| Crystal | Case | Theory | Remark | Result |
|---|---|---|---|---|
| amorphous In-Zn oxide (In:Zn = 1:3) | O atom (bonded to 3 In and 1 Zn; 3.13 Å from the defect) at an O vacancy holding one H (charge +1; as H on metal; the missing O was bonded to 1 In and 3 Zn; nearest metals Zn at 2.0 Å, Zn at 2.0 Å, In at 2.4 Å, Zn at 2.4 Å and Zn at 3.2 Å) | r2SCAN | not checked against measurements; a learned potential made the glass; without the cell's charged background, about 0.2 eV higher per unit of positive charge; with the core hole its sign may differ | initial-state O 1s binding-energy shift (relative to its element's mean in the defect-free film) 0.03 eV; initial-state O 1s binding-energy shift (relative to the same atom without the defect) 0.01 eV |
| a-InGaO (In:Ga = 3:1) | O atom (bonded to 2 In and 1 Ga; 3.48 Å from the defect) at an O vacancy (charge 0; the missing O was bonded to 4 In; nearest metals In at 1.9 Å, In at 2.1 Å, In at 2.3 Å, In at 3.0 Å and Ga at 3.2 Å) | r2SCAN | not checked against measurements; a learned potential made the glass; it may ionize in a larger cell; with the core hole its sign may differ | initial-state O 1s binding-energy shift (relative to its element's mean in the defect-free film) -0.32 eV; initial-state O 1s binding-energy shift (relative to the same atom without the defect) 0.06 eV |
| amorphous InGaZnO4 of low density (5.24 g/cm³) | O atom (neighbours Zn at 1.88 Å (which has 3 O), Zn at 1.89 Å (4 O), Zn at 2.08 Å (4 O), In at 2.17 Å (5 O)), defect-free, quenched sample 1 | r2SCAN | not checked against measurements; a learned potential made the glass | initial-state O 1s binding-energy shift (relative to its element's mean in the defect-free film) 0.38 eV |
| a-InGaZnO (In:Ga:Zn = 3:1:2) | O atom (bonded to 3 In, 1 Ga and 1 Zn; to 2 In, 1 Ga and 1 Zn without the defect; 2.77 Å from the defect) at an O vacancy holding one H (charge -1; as H on metal; the missing O was bonded to 3 In; nearest metals In at 1.5 Å, In at 2.2 Å, Ga at 2.5 Å, In at 2.7 Å and In at 3.5 Å) | r2SCAN | not checked against measurements; a learned potential made the glass; it may ionize in a larger cell; metals trap two of the electrons, and in HSE06 such forms are almost never as stable as charge +1; includes a lasting rearrangement of the glass; without the cell's charged background, about 0.2 eV higher per unit of positive charge; with the core hole its sign may differ | initial-state O 1s binding-energy shift (relative to its element's mean in the defect-free film) 0.38 eV; initial-state O 1s binding-energy shift (relative to the same atom without the defect) 0.34 eV |
| amorphous In-Ga-Zn oxide (In:Ga:Zn = 2:1:1) | O atom (bonded to 1 In, 1 Ga and 1 Zn; 3.31 Å from the defect) at an O vacancy (charge 0; the missing O was bonded to 3 In and 1 Zn; nearest metals Zn at 1.8 Å, In at 1.9 Å, In at 2.1 Å, In at 2.2 Å and In at 3.6 Å) | r2SCAN | not checked against measurements; a learned potential made the glass; includes a lasting rearrangement of the glass; with the core hole its sign may differ | initial-state O 1s binding-energy shift (relative to its element's mean in the defect-free film) -0.54 eV; initial-state O 1s binding-energy shift (relative to the same atom without the defect) -0.16 eV |
| a-InGaZnO (In:Ga:Zn = 3:2:1) | O atom (bonded to 2 Ga and 1 Zn; 2.47 Å from the defect) at interstitial H (charge -1; as H on metal; nearest metals Ga at 1.8 Å, In at 2.0 Å, Zn at 2.4 Å, In at 2.5 Å and Ga at 2.8 Å) | r2SCAN | not checked against measurements; a learned potential made the glass; usually not the lowest form at this charge; includes a lasting rearrangement of the glass; without the cell's charged background, about 0.2 eV higher per unit of positive charge; with the core hole its sign may differ | initial-state O 1s binding-energy shift (relative to its element's mean in the defect-free film) -0.53 eV; initial-state O 1s binding-energy shift (relative to the same atom without the defect) -0.15 eV |
| amorphous In-Ga-Zn oxide (In:Ga:Zn = 4:1:1) | O atom (bonded to 1 In, 1 Ga and 1 Zn; to 2 In, 1 Ga and 1 Zn without the defect; 2.62 Å from the defect) at interstitial H (charge -1; as H on metal; nearest metals Zn at 1.8 Å, In at 1.8 Å, In at 2.8 Å, Ga at 2.9 Å and In at 3.0 Å) | r2SCAN | not checked against measurements; a learned potential made the glass; usually not the lowest form at this charge; without the cell's charged background, about 0.2 eV higher per unit of positive charge; with the core hole its sign may differ | initial-state O 1s binding-energy shift (relative to its element's mean in the defect-free film) 0.33 eV; initial-state O 1s binding-energy shift (relative to the same atom without the defect) -0.23 eV |
| amorphous In-Ga-Zn oxide (In:Ga:Zn = 2:1:2) | O atom (bonded to 3 In and 1 Zn; 2.59 Å from the defect) at an O vacancy holding two H (charge 0; as two H on metals; the missing O was bonded to 3 In and 1 Ga; nearest metals Ga at 1.9 Å, In at 2.3 Å, In at 2.6 Å, In at 2.6 Å and Ga at 3.3 Å) | r2SCAN | not checked against measurements; a learned potential made the glass; with the core hole its sign may differ | initial-state O 1s binding-energy shift (relative to its element's mean in the defect-free film) 0.86 eV; initial-state O 1s binding-energy shift (relative to the same atom without the defect) 0.35 eV |
| amorphous In-Ga-Zn oxide (In:Ga:Zn = 1:3:6) | O atom (bonded to 2 Ga and 1 Zn; 3.93 Å from the defect) at interstitial H (charge +1; as a hydroxyl; nearest metals Zn at 2.4 Å, Zn at 2.5 Å, Zn at 2.5 Å, Zn at 2.6 Å and Ga at 2.8 Å) | r2SCAN | not checked against measurements; a learned potential made the glass; without the cell's charged background, about 0.2 eV higher per unit of positive charge; with the core hole its sign may differ | initial-state O 1s binding-energy shift (relative to its element's mean in the defect-free film) 0.06 eV; initial-state O 1s binding-energy shift (relative to the same atom without the defect) 0.02 eV |
| amorphous In-Ga-Zn oxide (In:Ga:Zn = 5:1:6) | O atom (bonded to 3 In; 3.79 Å from the defect) at an O vacancy (charge +2; the missing O was bonded to 4 In; nearest metals In at 1.8 Å, In at 2.2 Å, In at 2.2 Å, In at 2.8 Å and In at 3.6 Å) | r2SCAN | not checked against measurements; a learned potential made the glass; includes a lasting rearrangement of the glass; without the cell's charged background, about 0.2 eV higher per unit of positive charge; with the core hole its sign may differ | initial-state O 1s binding-energy shift (relative to its element's mean in the defect-free film) -0.28 eV; initial-state O 1s binding-energy shift (relative to the same atom without the defect) 0.08 eV |
| a-InGaO (In:Ga = 1:5) | O atom (bonded to 2 In and 2 Ga; 2.83 Å from the defect) at an O vacancy (charge 0; the missing O was bonded to 1 In and 2 Ga; nearest metals In at 1.5 Å, Ga at 1.8 Å, Ga at 2.5 Å, Ga at 3.4 Å and Ga at 3.7 Å) | r2SCAN | not checked against measurements; a learned potential made the glass; with the core hole its sign may differ | initial-state O 1s binding-energy shift (relative to its element's mean in the defect-free film) 0.24 eV; initial-state O 1s binding-energy shift (relative to the same atom without the defect) -0.10 eV |
| a-InGaO (In:Ga = 1:1) | O atom (neighbours Ga at 1.83 Å (which has 4 O), Ga at 1.92 Å (4 O), In at 2.12 Å (5 O); 3.94 Å from the defect) at an O vacancy (charge +2; the missing O was bonded to 1 In and 2 Ga; nearest metals Ga at 1.7 Å, Ga at 1.8 Å, In at 2.1 Å, Ga at 3.0 Å and Ga at 3.2 Å) | r2SCAN | not checked against measurements; a learned potential made the glass; without the cell's charged background, about 0.2 eV higher per unit of positive charge; with the core hole its sign may differ | initial-state O 1s binding-energy shift (relative to its element's mean in the defect-free film) 0.33 eV; initial-state O 1s binding-energy shift (relative to the same atom without the defect) 0.46 eV |
| amorphous In-Zn oxide (In:Zn = 1:5) | O atom (bonded to 4 Zn; 2.74 Å from the defect) at an O vacancy (charge 0; the missing O was bonded to 1 In and 4 Zn; nearest metals Zn at 1.7 Å, Zn at 1.7 Å, In at 2.3 Å, Zn at 2.3 Å and Zn at 2.4 Å) | r2SCAN | not checked against measurements; a learned potential made the glass; it may ionize in a larger cell; with the core hole its sign may differ | initial-state O 1s binding-energy shift (relative to its element's mean in the defect-free film) 0.45 eV; initial-state O 1s binding-energy shift (relative to the same atom without the defect) 0.20 eV |
| a-InGaZnO (In:Ga:Zn = 5:1:3) | O atom (bonded to 2 In and 2 Zn; 3.21 Å from the defect) at an O vacancy holding two H (charge 0; as two H on metals; the missing O was bonded to 3 In and 1 Zn; nearest metals In at 1.9 Å, In at 2.5 Å, In at 2.5 Å, Zn at 2.6 Å and In at 3.6 Å) | r2SCAN | not checked against measurements; a learned potential made the glass; with the core hole its sign may differ | initial-state O 1s binding-energy shift (relative to its element's mean in the defect-free film) 0.31 eV; initial-state O 1s binding-energy shift (relative to the same atom without the defect) -0.01 eV |
| amorphous In-Ga-Zn oxide (In:Ga:Zn = 1:4:1) | O atom (bonded to 2 Ga and 1 Zn; 3.43 Å from the defect) at an O vacancy holding one H (charge +1; as H on metal; the missing O was bonded to 3 Ga; nearest metals Ga at 1.8 Å, Ga at 2.3 Å, Ga at 2.8 Å, Ga at 3.0 Å and Ga at 3.1 Å) | r2SCAN | not checked against measurements; a learned potential made the glass; without the cell's charged background, about 0.2 eV higher per unit of positive charge; with the core hole its sign may differ | initial-state O 1s binding-energy shift (relative to its element's mean in the defect-free film) -0.42 eV; initial-state O 1s binding-energy shift (relative to the same atom without the defect) -0.06 eV |
| a-InGaZnO (In:Ga:Zn = 3:1:1) | O atom (bonded to 2 In and 1 Ga; 2.94 Å from the defect) at an O vacancy (charge +2; the missing O was bonded to 4 In; nearest metals In at 2.4 Å, Ga at 2.4 Å, In at 2.6 Å, In at 2.7 Å and In at 2.7 Å) | r2SCAN | not checked against measurements; a learned potential made the glass; the structure isn't a minimum in HSE06; without the cell's charged background, about 0.2 eV higher per unit of positive charge; with the core hole its sign may differ | initial-state O 1s binding-energy shift (relative to its element's mean in the defect-free film) -0.01 eV; initial-state O 1s binding-energy shift (relative to the same atom without the defect) 0.14 eV |